MnFe3Ga4 (space group No. 123)
functional: DFT (PBEsol)
magnetic moment: 0.47 μ_B/atom

Fe7Si2O12 (space group No. 15)
functional: DFT (r2SCAN)
magnetic moment: 1.43 μ_B/atom